First-principles data

formula, symmetry, functional, result
Rh₅CoTa₆, Immm, r²SCAN + spin-orbit coupling, magnetic anisotropy energy density 0.15 MJ/m³; E_MCA 0.17 meV per magnetic atom
ZnNiMn, Imm2, r²SCAN + spin-orbit coupling, magnetic anisotropy energy density 0.65 MJ/m³; E_MCA 0.077 meV per magnetic atom; magnetocrystalline anisotropy field μ₀H_A 1.2 T; hardness parameter κ 0.69; upper limit of the energy product 344 kJ/m³
TiScSb, I4/mmm, r²SCAN + spin-orbit coupling, magnetic anisotropy energy density 0.0013 MJ/m³; E_MCA 0.0005 meV per magnetic atom
MnO₂, P4₂/m, r²SCAN + spin-orbit coupling, magnetic anisotropy energy density -0.058 MJ/m³; E_MCA -0.015 meV per magnetic atom
SnNi₉Fe₂, P4/mmm, r²SCAN + spin-orbit coupling, magnetic anisotropy energy density -0.29 MJ/m³; E_MCA -0.025 meV per magnetic atom
VCrRhIr, Pmmm, r²SCAN + spin-orbit coupling, magnetic anisotropy energy density 0.79 MJ/m³; E_MCA 0.27 meV per magnetic atom
Al₂MnTi₆, P6̄2m, r²SCAN + spin-orbit coupling, magnetic anisotropy energy density -0.026 MJ/m³; E_MCA -0.024 meV per magnetic atom
Pt₂Ni₅Co₅, C2/m, r²SCAN + spin-orbit coupling, magnetic anisotropy energy density 1.19 MJ/m³; E_MCA 0.10 meV per magnetic atom; magnetocrystalline anisotropy field μ₀H_A 2.6 T; hardness parameter κ 1.04; upper limit of the energy product 274 kJ/m³
Fe₁₅Mn₂La₂, R3̄m, r²SCAN + spin-orbit coupling, magnetic anisotropy energy density 0.13 MJ/m³; E_MCA 0.013 meV per magnetic atom; magnetocrystalline anisotropy field μ₀H_A 0.17 T; hardness parameter κ 0.21; upper limit of the energy product 230 kJ/m³
CoY₈, P6̄2m, r²SCAN + spin-orbit coupling, magnetic anisotropy energy density 0.052 MJ/m³; E_MCA 0.088 meV per magnetic atom
Cr2N, Pbcn, r²SCAN + spin-orbit coupling, magnetic anisotropy energy density 0.11 MJ/m³; E_MCA 0.010 meV per magnetic atom
Ga₇Co₅Sc, Imm2, r²SCAN + spin-orbit coupling, magnetic anisotropy energy density 0.018 MJ/m³; E_MCA 0.0039 meV per magnetic atom
Eu₂H₃I, P3̄m1, r²SCAN + spin-orbit coupling, magnetic anisotropy energy density -2.42 MJ/m³; E_MCA -0.84 meV per magnetic atom
PtRhMn₂, I4/mmm, r²SCAN + spin-orbit coupling, magnetic anisotropy energy density -2.40 MJ/m³; E_MCA -0.42 meV per magnetic atom
Co₂Fe₇Hf₃, R3̄m, r²SCAN + spin-orbit coupling, magnetic anisotropy energy density 1.39 MJ/m³; E_MCA 0.16 meV per magnetic atom; magnetocrystalline anisotropy field μ₀H_A 2.9 T
BaVS₂O₈, R3̄, r²SCAN + spin-orbit coupling, magnetic anisotropy energy density -0.015 MJ/m³; E_MCA -0.014 meV per magnetic atom
ZnCo₄Sc₅, P4/mmm, r²SCAN + spin-orbit coupling, magnetic anisotropy energy density -0.037 MJ/m³; E_MCA -0.0094 meV per magnetic atom
Ga₄Fe₃Zr₂, Fmmm, r²SCAN + spin-orbit coupling, magnetic anisotropy energy density 0.18 MJ/m³; E_MCA 0.051 meV per magnetic atom; magnetocrystalline anisotropy field μ₀H_A 1.0 T; hardness parameter κ 1.08; upper limit of the energy product 38 kJ/m³
Zn₈Co₄La, I4/mmm, r²SCAN + spin-orbit coupling, magnetic anisotropy energy density 0.10 MJ/m³; E_MCA 0.030 meV per magnetic atom
Ti3FeAs2, P-4m2, r²SCAN + spin-orbit coupling, magnetic anisotropy energy density 0.0099 MJ/m³; E_MCA 0.0056 meV per magnetic atom
VTiS₂, Pmma, r²SCAN + spin-orbit coupling, magnetic anisotropy energy density 0.17 MJ/m³; E_MCA 0.033 meV per magnetic atom
Au₆CuCr, P4/mmm, r²SCAN + spin-orbit coupling, magnetic anisotropy energy density 0.56 MJ/m³; E_MCA 0.46 meV per magnetic atom; magnetocrystalline anisotropy field μ₀H_A 3.5 T; hardness parameter κ 2.10; upper limit of the energy product 32 kJ/m³
Fe3Ga2, R-3m, r²SCAN + spin-orbit coupling, magnetic anisotropy energy density 0.14 MJ/m³; E_MCA 0.021 meV per magnetic atom; magnetocrystalline anisotropy field μ₀H_A 0.33 T; hardness parameter κ 0.38; upper limit of the energy product 204 kJ/m³
Al₄PdMn₃, Pmmm, r²SCAN + spin-orbit coupling, magnetic anisotropy energy density 0.023 MJ/m³; E_MCA 0.0053 meV per magnetic atom